First-principles data

amorphous Ga-Zn oxide (Ga:Zn = 2:1), Ga atom (neighbours O at 1.79, 1.85, 1.88 and 1.90 Å; nearest metal Zn at 3.05 Å; 7.38 Å from the defect) at an O vacancy holding one H (charge 0; as H on metal; the missing O was bonded to 2 Ga and 2 Zn; nearest metals Zn at 1.7 Å, Ga at 2.1 Å, Zn at 2.4 Å, Ga at 2.5 Å and Ga at 3.5 Å) by LAK on r2SCAN geometries (remark: not checked against measurements; a learned potential made the glass; the isotropic part lacks core polarization; this form is never the stable one in HSE06) -> ⁶⁹Ga Fermi-contact hyperfine constant 96.0 MHz, smallest-magnitude ⁶⁹Ga A-tensor principal value 91.0 MHz, intermediate-magnitude principal value of the ⁶⁹Ga hyperfine tensor 93.0 MHz, ⁶⁹Ga hyperfine coupling Azz (largest-magnitude principal value) 103 MHz
antipolar o-ZrO2 (Pbca) containing 6.25% Y and 3.12% Ge on a cation basis plus compensating V_O on 1.56% of the O sublattice, stress-free, one quasi-random Zr29Y2GeO63 cell by r2SCAN+rVV10 -> effective coordination of O atoms 3.3, mean bond distance of O to its bonded neighbours 2.135 Å
(110) face of bare tungsten, ordered monolayer of the phosphonic acid C6H7O3P (R-PO(OH)2 → RPO3* + H2, R = phenyl), 4.72 molecules per nm², 2 per cell by optB88-vdW on rev-vdW-DF2 geometries (remark: not checked against measurements) -> reaction energy per molecule relative to the uncoated surface and gas-phase molecules (negative = favorable) -4.01 eV
alpha-Ti [P63/mmc, no. 194], substitutional Mg atom (Mg_Ti) by DFT-PBEsol (remark: this method missed its lab check) -> lowest eigenvalue of the elastic dipole tensor (positive for lattice expansion) 1.8 eV, intermediate eigenvalue of the elastic dipole tensor (positive for lattice expansion) 1.8 eV, highest principal component of the elastic dipole tensor, P_max (positive for expansion of the host) 2.7 eV
*CH3CHCH2 → *CH2CHCH2 + *H on the Al/Co-terminated CoAl(110) facet by RPBE//rev-vdW-DF2 (remark: not checked against measurements) -> surface reaction energy ΔE, each adsorbate in its own cell -0.10 eV
NHNH adsorbed on the Mo (321) facet by optB88-vdW//rev-vdW-DF2 (remark: the same calculation in rev-vdW-DF2 missed its lab check on binding energies) -> harmonic free energy of adsorption at 10 Pa and 200 °C -2.25 eV, harmonic free energy of adsorption at 10 Pa and 300 °C -1.99 eV, harmonic free energy of adsorption at 10 Pa and 400 °C -1.73 eV
the aqueous equilibrium [Pd(H2O)4]²⁺ + C6H4N3⁻ ⇌ [Pd(C6H4N3)(H2O)3]⁺ + H2O, ligand, in any protonation state: benzotriazole by ωB97M-V/SMD//B3LYP-D4 with no outer waters (remark: this method missed its lab check; the method's mean absolute error on like measurements is 8.1 log units) -> binding constant expressed as log10 K at 25 °C 20.3, ΔrG⦵(25 °C) -115.9 kJ mol⁻¹
reaction Ti(CH3)2Cp2* + H* → Ti(CH3)2(Cp)* + CpH* on Si-terminated C54-TiSi2(111) by RPBE//rev-vdW-DF2 (remark: this method puts whole depositions too far uphill) -> surface reaction energy ΔE, each adsorbate in its own cell 0.47 eV
SiCl2OCH(CH2N(CH3)2)(CH3)* → SiClOCH(CH2N(CH3)2)(CH3)* + Cl* on the Ni-terminated δ-Ni2Si(100) surface (b < a < c) by rev-vdW-DF2 (remark: this method missed its lab check) -> Ea from the adsorbed reactant 0.22 eV
a-InGaZnO (In:Ga:Zn = 1:2:1), O atom (bonded to 4 In; 2.88 Å from the defect) at an O vacancy (charge +2; the missing O was bonded to 2 In and 1 Ga; nearest metals In at 2.4 Å, Ga at 2.6 Å, Ga at 2.8 Å, In at 3.0 Å and Ga at 3.2 Å) by HSE06 on r2SCAN geometries (remark: such values missed their lab check; a learned potential made the glass) -> ¹⁷O NMR quadrupolar coupling parameter C_Q -2.74 MHz
removal of CO from gaseous MoBr2(CO)4 to leave MoBr2(CO)3 by PBE0-D3(BJ)//ωB97X-D3(BJ) (remark: not checked against measurements; a ground state's spin is unsure) -> BDE(0 K) 1.14 eV
zinc-blende InP [F-43m, no. 216], Nb-for-In substitution (Nb_In), charge +2, no free-carrier scattering, 1e20 defects/cm³ by HSE06 (partly with r2SCAN force constants) + T-matrix and Boltzmann transport (remark: the same calculation in r2SCAN missed its lab check on dopants that give free carriers; the defect's scattering is probably a little low; from a small supercell, whose images affect the defect strongly) -> mean phonon relaxation rate due to defect scattering at 0.5 THz 0.069 ns⁻¹, mean phonon relaxation rate due to defect scattering at 1 THz 1.8 ns⁻¹, mean phonon relaxation rate due to defect scattering at 1.5 THz 19 ns⁻¹, mean phonon relaxation rate due to defect scattering at 2 THz 55 ns⁻¹, mean phonon relaxation rate due to defect scattering at 3 THz 78 ns⁻¹